Simulation summary

With DFT (r2SCAN), we obtain for tetragonal GaGe7Hf4 in I-4m2 an average QTAIM atomic volume of Hf of 14.3 Å³, an average QTAIM atomic volume of Ga of 16.7 Å³ and an average QTAIM atomic volume of Ge of 19.7 Å³. Calculations on monoclinic Al4Ni13O28Sb2Si2 in C2/m with r2SCAN+U yield an average QTAIM atomic volume of Ni of 9.6 Å³, an average QTAIM atomic volume of Al of 3.4 Å³, an average QTAIM atomic volume of Sb of 9.2 Å³, an average QTAIM atomic volume of Si of 2.8 Å³ and an average QTAIM atomic volume of O of 12.6 Å³. Calculations on orthorhombic AlFeTi in Pnma with DFT (r2SCAN) yield an average QTAIM atomic volume of Ti of 11.0 Å³, an average QTAIM atomic volume of Fe of 19.9 Å³ and an average QTAIM atomic volume of Al of 11.6 Å³. Calculations on Sr2CuRh3O8 in Cm with r2SCAN+U yield an average QTAIM atomic volume of Sr of 18.1 Å³, an average QTAIM atomic volume of Cu of 13.2 Å³, an average QTAIM atomic volume of Rh of 12.1 Å³ and an average QTAIM atomic volume of O of 13.1 Å³. Calculations on Ba2InBi2 in Cmc21 with r2SCAN+rVV10 yield an average QTAIM atomic volume of Ba of 32.9 Å³, an average QTAIM atomic volume of In of 31.7 Å³ and an average QTAIM atomic volume of Bi of 55.3 Å³. Calculations on tetragonal CoPSr in P4/nmm with r2SCAN+rVV10 yield an average QTAIM atomic volume of Sr of 27.7 Å³, an average QTAIM atomic volume of Co of 11.7 Å³ and an average QTAIM atomic volume of P of 25.6 Å³. Calculations on cubic AuPdTi6 in Pm-3 with DFT (r2SCAN) yield an average QTAIM atomic volume of Ti of 12.9 Å³, an average QTAIM atomic volume of Pd of 25.9 Å³ and an average QTAIM atomic volume of Au of 27.4 Å³. With r2SCAN+rVV10, we obtain for monoclinic As2La6P3Sb in C2/m an average QTAIM atomic volume of La of 23.0 Å³, an average QTAIM atomic volume of Sb of 41.1 Å³, an average QTAIM atomic volume of As of 36.1 Å³ and an average QTAIM atomic volume of P of 33.9 Å³. With DFT (r2SCAN), we obtain for hexagonal Ga2Mg in P63/mmc an average QTAIM atomic volume of Mg of 6.8 Å³ and an average QTAIM atomic volume of Ga of 24.2 Å³. Calculations on Rb3VS4 in Pnma with r2SCAN+rVV10 yield an average QTAIM atomic volume of Rb of 27.9 Å³, an average QTAIM atomic volume of V of 9.7 Å³ and an average QTAIM atomic volume of S of 36.1 Å³. With DFT (r2SCAN), we obtain for monoclinic Ca2O4Ti in P21/c an average QTAIM atomic volume of Ca of 12.0 Å³, an average QTAIM atomic volume of Ti of 8.2 Å³ and an average QTAIM atomic volume of O of 15.6 Å³. Calculations on trigonal C9H16O in P31 with r2SCAN+rVV10 yield an average QTAIM atomic volume of C of 8.1 Å³, an average QTAIM atomic volume of H of 6.4 Å³ and an average QTAIM atomic volume of O of 15.5 Å³. Calculations on triclinic AlBr3CuI in P1 with r2SCAN+rVV10 yield an average QTAIM atomic volume of Cu of 16.1 Å³, an average QTAIM atomic volume of Al of 5.8 Å³, an average QTAIM atomic volume of I of 45.4 Å³ and an average QTAIM atomic volume of Br of 37.5 Å³. With DFT (r2SCAN), we obtain for Ca5Ge3O in I4/mcm an average QTAIM atomic volume of Ca of 15.2 Å³, an average QTAIM atomic volume of Ge of 42.3 Å³ and an average QTAIM atomic volume of O of 17.0 Å³. With r2SCAN+rVV10, we obtain for hexagonal AuRbTe in P63/mmc an average QTAIM atomic volume of Rb of 27.7 Å³, an average QTAIM atomic volume of Au of 32.1 Å³ and an average QTAIM atomic volume of Te of 38.6 Å³. With DFT (r2SCAN), we obtain for monoclinic Rh3Si5Tb2 in C2/c an average QTAIM atomic volume of Tb of 15.9 Å³, an average QTAIM atomic volume of Rh of 19.5 Å³ and an average QTAIM atomic volume of Si of 14.5 Å³. Calculations on monoclinic AlCu2Te3 in Cc with r2SCAN+rVV10 yield an average QTAIM atomic volume of Cu of 16.5 Å³, an average QTAIM atomic volume of Al of 8.8 Å³ and an average QTAIM atomic volume of Te of 38.5 Å³. With DFT (r2SCAN), we obtain for orthorhombic AgF8Na2Rh in Cmmm an average QTAIM atomic volume of Na of 8.1 Å³, an average QTAIM atomic volume of Ag of 17.0 Å³, an average QTAIM atomic volume of Rh of 10.5 Å³ and an average QTAIM atomic volume of F of 15.6 Å³. With DFT (r2SCAN), we obtain for orthorhombic Ag4Sc2Zn3 in Fmmm an average QTAIM atomic volume of Sc of 11.9 Å³, an average QTAIM atomic volume of Ag of 20.3 Å³ and an average QTAIM atomic volume of Zn of 16.0 Å³. With DFT (r2SCAN), we obtain for BaPdZrS3 in P21/m an average QTAIM atomic volume of Ba of 25.6 Å³, an average QTAIM atomic volume of Pd of 18.1 Å³, an average QTAIM atomic volume of Zr of 12.7 Å³ and an average QTAIM atomic volume of S of 25.9 Å³. With DFT (r2SCAN), we obtain for tetragonal Al3LaPd in I4mm an average QTAIM atomic volume of La of 22.8 Å³, an average QTAIM atomic volume of Pd of 31.9 Å³ and an average QTAIM atomic volume of Al of 15.8 Å³. Calculations on Rb2UB2O7 in C2/c with DFT (r2SCAN) yield an average QTAIM atomic volume of Rb of 26.1 Å³, an average QTAIM atomic volume of U of 14.7 Å³, an average QTAIM atomic volume of B of 1.8 Å³ and an average QTAIM atomic volume of O of 17.3 Å³. With DFT (r2SCAN), we obtain for Mg6CuSi in Amm2 an average QTAIM atomic volume of Mg of 11.9 Å³, an average QTAIM atomic volume of Cu of 40.3 Å³ and an average QTAIM atomic volume of Si of 44.2 Å³. Calculations on orthorhombic C3La3Mn in Cmcm with DFT (r2SCAN) yield an average QTAIM atomic volume of La of 21.9 Å³, an average QTAIM atomic volume of Mn of 14.0 Å³ and an average QTAIM atomic volume of C of 17.1 Å³. With r2SCAN+rVV10, we obtain for monoclinic Br3CsHgPb in C2/m an average QTAIM atomic volume of Cs of 37.4 Å³, an average QTAIM atomic volume of Pb of 25.2 Å³, an average QTAIM atomic volume of Hg of 37.8 Å³ and an average QTAIM atomic volume of Br of 37.7 Å³. With r2SCAN+U, we obtain for monoclinic YbMn4Cm3O12 in Pm an average QTAIM atomic volume of Yb of 12.4 Å³, an average QTAIM atomic volume of Mn of 7.6 Å³, an average Bader volume of Cm of 16.1 Å³ and an average QTAIM atomic volume of O of 11.9 Å³. With r2SCAN+rVV10, we obtain for triclinic C12H14Cl4N2Pt in P-1 an average QTAIM atomic volume of N of 13.1 Å³, an average QTAIM atomic volume of H of 5.4 Å³, an average QTAIM atomic volume of Pt of 20.9 Å³, an average QTAIM atomic volume of C of 9.4 Å³ and an average QTAIM atomic volume of Cl of 29.9 Å³. Calculations on C13H17NO3 in P-1 with r2SCAN+rVV10 yield an average QTAIM atomic volume of C of 9.6 Å³, an average QTAIM atomic volume of H of 6.0 Å³, an average QTAIM atomic volume of O of 16.1 Å³ and an average QTAIM atomic volume of N of 10.4 Å³. With r2SCAN+U, we obtain for trigonal CrF6LiSn in P312 an average QTAIM atomic volume of Li of 2.9 Å³, an average QTAIM atomic volume of Cr of 7.5 Å³, an average QTAIM atomic volume of Sn of 19.9 Å³ and an average QTAIM atomic volume of F of 14.8 Å³. With r2SCAN+rVV10, we obtain for hexagonal BiCaLi in P-62m an average QTAIM atomic volume of Li of 4.2 Å³, an average QTAIM atomic volume of Ca of 15.9 Å³ and an average QTAIM atomic volume of Bi of 58.3 Å³. Calculations on rhombohedral Cs2NaBiCl6 (cesium sodium bismuth chloride) in R-3 with r2SCAN+rVV10 yield an average QTAIM atomic volume of Cs of 39.5 Å³, an average QTAIM atomic volume of Na of 8.6 Å³, an average QTAIM atomic volume of Bi of 19.4 Å³ and an average QTAIM atomic volume of Cl of 34.1 Å³. Calculations on orthorhombic Al4CuMg in Cmcm with DFT (r2SCAN) yield an average QTAIM atomic volume of Mg of 6.6 Å³, an average QTAIM atomic volume of Cu of 28.4 Å³ and an average QTAIM atomic volume of Al of 16.3 Å³.